Simulation summary

crystal  space group  system  method  remark  result
gas-phase dissociation ZrCpCl2⁺ → ZrCpCl + Cl⁺  -  -  ωB97M-V//ωB97X-D3(BJ)  not checked against measurements  dissociation energy (T = 0 K) 11.25 eV
single Ir atom adsorbed on Ru(0001)  -  -  r2SCAN+rVV10  -  minimum adatom–Ru distance at the TS of the lowest-barrier hop 2.37 Å; zTS − z_top(clean) for the lowest-barrier hop 1.88 Å; Bader charge at the transition state for the most favourable hop -0.33 e; abs(μ_spin) on the adatom (Hirshfeld, easiest-hop saddle) 0.96 μ_B
the gas-phase dissociation TaH2⁺ → TaH + H⁺  -  -  ωB97M-V//ωB97X-D3(BJ)  not checked against measurements; a ground state's spin is unsure  dissociation energy (T = 0 K) 8.83 eV
non-crystalline Ta2O5  -  one Ar atom  rev-vdW-DF2 on r2SCAN+rVV10 geometries  not checked against measurements; a learned potential made the glass  dissolution energy at the most favourable site (referenced to the free gas, negative for binding, 5-cell median) 0.29 eV
amorphous SiO2 surface bearing 4.1 OH groups per nm²  -  reaction O-H* + HfCp(OMe)3 → O-Hf(C5H5)(OMe)2* + MeOH (HfCp(OMe)3 = (cyclopentadienyl)trimethoxohafnium) at a full inhibitor layer of (dimethylamino)trimethylsilane (bound by SiMe3(NMe2) + H* → SiC3H9* + C2H7N; 2.8 per nm²), 1.45 nm² cell, gas at 10 Pa  transition-state theory on rev-vdW-DF2//r2SCAN+rVV10  not checked against measurements; one patch of a glass that a learned potential made; the slab has a lower form; with estimated vibrations  log10 of the net rate per site in s⁻¹ at 150 °C, ignoring competing reactions -18.2; log10 of the net rate per site in s⁻¹ at 250 °C, ignoring competing reactions -16.1; log10 of the net rate per site in s⁻¹ at 350 °C, ignoring competing reactions -14.7
a-InGaZnO4 (cooling rate 270 K/ps)  -  O atom (bonded to 1 In, 1 Ga and 2 Zn; 2.86 Å from the defect) at interstitial H (charge -1; as a hydroxyl; nearest metals In at 2.6 Å, In at 2.7 Å, Ga at 2.8 Å, In at 2.8 Å and In at 3.0 Å)  r2SCAN  such values missed their lab check; a learned potential made the glass; metals trap two of the electrons, and in HSE06 such forms are almost never as stable as charge +1; includes a lasting rearrangement of the glass  oxygen-17 quadrupolar coupling C_Q -3.19 MHz; electric-field-gradient (EFG) asymmetry η 0.44
trigonal tellurium  -  P on a lattice site, with the pure elements as reservoirs  r2SCAN+rVV10 with HSE06 band edges  an unsure finite-size correction; not checked against measurements  E_form (EF at midgap) 0.79 eV; q minimizing the formation energy E_f(q) at EF = Eg/2 above the VBM -1 e
monoclinic (P21/c) ZrO2 with La on 12.5% of the cation sites and compensating vacancies on 3.12% of the O sites, with the dopants filling adjacent cation planes in turn, normal to the polar phase's b axis  -  stress-free, Zr28La4O62 cell  PBEsol  not checked against measurements  tr(ε∞)/3 5.22
decomposition of adsorbed IrF to Ir and F adatoms on Ir(111) precovered with 3.9 × 10¹⁴ C atoms/cm²  -  1.03 nm² cell  harmonic transition-state theory on RPBE//rev-vdW-DF2  the saddle has no imaginary mode on a rigid slab; the layer rearranges into a higher form than its reference, and a lower one may exist; the search may have missed a lower arrangement of the layer  lg(k_fwd/s⁻¹) at 200 °C -7.9; lg(k_fwd/s⁻¹) at 300 °C -4.4; lg(k_fwd/s⁻¹) at 400 °C -2.0; log10 of the reverse rate constant in s⁻¹ at 300 °C, per site at unit coverages 9.2
clean Mo(110)  -  C atom (in C2H6Ga; bonded to 3 H and Ga) of the adsorbed product of the step GaMe3 → GaMe2* + Me*, coverage 0.89 per nm²  PBEsol ΔSCF on r2SCAN+rVV10 geometries  its lab check passed, but had no case like this; the product may have lower forms  carbon 1s electron binding energy below the Fermi level after calibration against a single experimental peak 283.52 eV
homogeneous gas reaction in which SiHCl3 and AlCl3 swap ligands to yield SiCl4 and AlHCl2  -  -  transition-state theory with Eckart tunneling on CCSD(T)//ωB97X-D3(BJ)  not checked against measurements  log10 k_HPL at 100 °C (k in cm³/molecule/s) -28.0; log10 k_HPL at 200 °C (k in cm³/molecule/s) -25.3; log10 k_HPL at 300 °C (k in cm³/molecule/s) -23.4; log10 k_HPL at 400 °C (k in cm³/molecule/s) -22.1
Ta(HBr)NBr4(ads) → TaNBr4(ads) + HBr(ads) on ε-TaN(10-11) (N termination)  -  -  r2SCAN+rVV10//rev-vdW-DF2  this method puts whole depositions too far uphill  energy of reaction with all species adsorbed separately -2.16 eV
bare NiSi(010), in the setting Pnma, whose b is the shortest axis  -  surface Si atom (bonded to 4 Ni and Si, and to C of the adsorbate; 0.2 Å above the adsorbate-free surface's top heavy atom) beside reacted ZnEt2 (split into C2H5Zn (on Ni and Si) and C2H5 (on Si)), coverage 0.44 per nm²  r2SCAN on r2SCAN+rVV10 geometries  the thin slab distorts; the surface is metastable, as it has a lower form; other products may be lower  atoms-in-molecules (AIM) charge on Si in the ground state 0.95 e; Bader charge on core-ionised Si, counting the hole's positive charge -0.01 e
diamond cubic silicon  -  Se on a lattice site, in its lowest form at each charge  r2SCAN  -  relaxation volume for q = +1, EF at the VBM 5.5 Å^3; ΔV_rel (q = +1, EF = EC) 2.7 Å^3; change in formation energy per unit tensile biaxial strain in the (001) plane for charge state +1 with the Fermi level at the valence band maximum -42 meV/%; strain coefficient of the formation energy for uniaxial stress along [110], tension positive, charge state q = +1, EF = VBM -20 meV/%
sublimation 1/4 Zn4(OtBu)4(Et)4(s) → ZnC6H14O(g)  -  molecular crystal, space group P-1, 2 formula units per primitive cell, an ordered model of a disordered crystal  rev-vdW-DF2  this method missed its lab check on differences between like compounds; this functional's sublimation energies depend on the pseudopotentials  static sublimation energy without vibrational contributions 147.8 kJ mol⁻¹; sublimation enthalpy at 298 K, estimated as the static lattice energy magnitude minus 2RT 142.8 kJ mol⁻¹
clean Cr2O3(01-12) surface  -  reaction Cr(hfac)2* + Hhfac(g) → Cr(hfac)3* + H* (on O) at a top Cr atom (originally bonded to 5 O), 1.32 nm² cell  HSE06-D3(BJ)//r2SCAN+rVV10  not checked against measurements; a state may be metastable; crowded by its periodic images  energy change on ligand uptake -1.66 eV
amorphous In-Ga-Zn oxide (In:Ga:Zn = 2:1:1)  -  Zn atom (bonded to 4 O at 1.92 to 2.11 Å), defect-free, quenched sample 7  HSE06 on r2SCAN geometries  such values missed their lab check; a learned potential made the glass  nuclear quadrupole coupling constant C_Q of ⁶⁷Zn 22.8 MHz
F-covered TiN(111) with all sites of the next N plane occupied by F  -  aniline adsorbed, 0.93 nm² cell, gas at 10 Pa  transition-state theory on rev-vdW-DF2//r2SCAN+rVV10  not checked against measurements  common logarithm of the fraction of sites occupied by the intact molecule at equilibrium at 250 °C, disregarding reactions -9.0
wurtzite gallium(III) nitride  -  Zn substitutional on Ga  DD-RSH-CAM  a further charge may be stable; this method missed its lab check  q_max (stable charge states) 0.00 e; lower limit of the stable charge states -1 e
single Ta atom adsorbed on Cu(100)  -  -  RPBE  the same calculation in r2SCAN+rVV10 missed its lab check on metal adatoms; functionals disagree on its spin  atomic adsorption energy with respect to the isolated atom (negative means binding) -3.815 eV
Pd2Si  P-62m  (20-21) surface, outer planes as cut: Pd/Si/Pd/Pd2Si at depths of 0.0/0.1/0.4/0.5 Å  RPBE//rev-vdW-DF2  not checked against measurements  E_surf (at mid-range chemical potentials) 1.14 J/m^2
the aqueous cleavage of the Si-C bond of Si(OH)3-CH2SiH3 (a cluster model of SiC or SiCO) by F⁻  -  2 further explicit waters, etchant at 1 mol/L, associative path  PBE0-D3(BJ)/SMD//B3LYP-D4  this method missed its lab check  G_rel of the reactant complex (RC) at 25 °C, with the infinitely separated reactants set to zero -3.2 kJ mol⁻¹; relative Gibbs energy of TS1 (Si-F formation, 25 °C, separated reactants taken as zero) 41.6 kJ mol⁻¹; Gibbs free energy change for forming the intermediate adduct from the separated reactants at 25 °C 32.2 kJ mol⁻¹; G_rel(TS2) at 25 °C (Si–C bond rupture and H transfer, separated reactants = 0) 117.3 kJ mol⁻¹; relative free energy of the product complex (PC) at 25 °C, with the sum of the isolated reactants set to zero -55.7 kJ mol⁻¹
gaseous Mg(SiH3)Cl  -  name: chloro(silyl)magnesium  binary-encounter-Bethe (BEB) theory on Hartree-Fock orbitals with an ωB97M-V threshold  not checked against measurements  k_ion (Maxwellian electrons, kBT = 2 eV) 3.6e-16 m³/s; k_ion (Maxwellian electrons, kBT = 3 eV) 3e-15 m³/s; k_ion (Maxwellian electrons, kBT = 5 eV) 1.9e-14 m³/s; k_ion (Maxwellian electrons, kBT = 10 eV) 8.8e-14 m³/s
the gas-phase reaction V(SiMe3)4 → V(SiMe3)3 + SiMe3  -  -  ωB97M-V//PBE0-D3(BJ)  not checked against measurements  DH_298 (bond dissociation enthalpy) 164.6 kJ mol⁻¹; ΔG_rxn at 298 K and 1 bar 115 kJ mol⁻¹; ΔG_rxn at 500 K and 1 bar 78 kJ mol⁻¹; ΔG_rxn at 700 K and 1 bar 41 kJ mol⁻¹
Pbcn HfO2 doped with Mo on 6.25% of cation sites, charge-compensated by vacancies on 3.12% of cation sites  -  stress-free, one quasi-random Hf29Mo2O64 cell  r2SCAN+rVV10  not checked against measurements  pseudocubic short-axis length 4.947 Å; intermediate pseudocubic lattice parameter 5.133 Å; long-axis lattice parameter of the pseudocubic cell 5.589 Å
a 3-atom Rh cluster on fluorinated α-Al2O3(0001), with 15.3 bridging F per nm²  -  lowest form found, unreacted with the surface  PBEsol  the same calculation in r2SCAN+rVV10 missed its lab check  per-atom dissociation energy of the supported cluster into isolated adatoms 2.65 eV; E_(N−1) + E1 − EN (adsorbed clusters and isolated adatom) 4.03 eV; energy per atom relative to the bulk metal 4.01 eV; E_bind per atom, free-atom reference (positive = stable) 2.67 eV
an α-In2Se3-type monolayer of In2Se3  -  at -1% biaxial strain, uniform polarization reversal at fixed lattice, starting with the fourfold metal below and sixfold above, s is the path length over all atoms  r2SCAN+rVV10  not checked against measurements  electrostatic potential step ΔV at path length s = 0.27 Å (upper minus lower vacuum) -1.37 V; electrostatic potential step ΔV at path length s = 0.55 Å (upper minus lower vacuum) -1.33 V; electrostatic potential step ΔV at path length s = 0.76 Å (upper minus lower vacuum) -1.28 V; electrostatic potential step ΔV at path length s = 1.01 Å (upper minus lower vacuum) -1.18 V; electrostatic potential step ΔV at path length s = 1.25 Å (upper minus lower vacuum) -1.07 V; electrostatic potential step ΔV at path length s = 1.58 Å (upper minus lower vacuum) -0.85 V
C15 KBi2  -  r2SCAN structure  HSE06 + Boltzmann transport with a constant relaxation time  the same calculation in r2SCAN missed its lab check on Hall coefficients for a constant mean free path; without dispersion, so weakly bound layers or chains may lie too far apart  ordinary Hall effect (OHE) coefficient at 295 K (weak field, negative for electrons) -0.726 ×10⁻¹⁰ m³/C
amorphous In-Ga-Zn oxide (In:Ga:Zn = 3:2:1)  -  O atom (neighbours Zn at 1.93 Å (which has 4 O), Zn at 2.00 Å (4 O), In at 2.15 Å (6 O), In at 2.37 Å (6 O); H at 2.27 Å; 2.28 Å from the defect) at interstitial H (charge 0; as H on metal; nearest metals Zn at 1.7 Å, Ga at 2.5 Å, In at 2.8 Å, Ga at 2.9 Å and In at 2.9 Å)  r2SCAN  a learned potential made the glass; this form is never the stable one in HSE06  ¹⁷O isotropic hyperfine coupling constant -61.0 MHz; principal value of A(¹⁷O) with the smallest magnitude -21.0 MHz; ¹⁷O hyperfine coupling Ayy (intermediate-magnitude principal value) -21.0 MHz; ¹⁷O hyperfine principal value (largest in magnitude) -139 MHz
SiCH3 on Co/Si-terminated CoSi(100) with 7.7 preadsorbed O atoms/nm²  -  A = 1.17 nm²  rev-vdW-DF2  the surface itself rearranges; the layer rearranges into a lower form than its reference  total net Bader charge summed over the adsorbate atoms 0.54 e; ΔΦ (after minus before adsorption) -0.57 eV; highest harmonic wavenumber of the adsorbate 3035 cm-1
rhodium silicide  Pnma  self-supporting film (orientation (010), thickness 0.31 nm), 2 atomic layers, 300 K, current along [001]  PBEsol + non-self-consistent spin-orbit coupling on rescaled r2SCAN geometries  not checked against measurements; very sensitive to the Fermi level  width-normalized ballistic conductance at ΔEF = -0.2 eV 3.67 G₀/nm; width-normalized ballistic conductance at ΔEF = -0.1 eV 3.35 G₀/nm; width-normalized ballistic conductance at ΔEF = +0.1 eV 2.05 G₀/nm; width-normalized ballistic conductance at ΔEF = +0.2 eV 2.55 G₀/nm
pair of neutral Pt and Au atoms in vacuum  -  lowest electronic state found, relative to the separate atoms  scalar-relativistic ωB97M-V  not checked against measurements  pair interaction energy at an interatomic distance of 0.45 Å 8063.2 eV; pair interaction energy at an interatomic distance of 0.5 Å 5588.2 eV; pair interaction energy at an interatomic distance of 0.6 Å 2888.2 eV; pair interaction energy at an interatomic distance of 0.7 Å 1609.4 eV; pair interaction energy at an interatomic distance of 0.8 Å 934.9 eV; pair interaction energy at an interatomic distance of 0.9 Å 560.1 eV